Computed values

Q: What does HSE give for Na2ZrS3 (No. 12)?
A: The span of the voltage stability range referenced to Na is 1.62 V.